compound & symmetry & case & method & work function [eV] \\
\hline
BaGa5 & P6/mmm & (11-20) surface, 9.1 Å film & HSE06 & 3.2 \\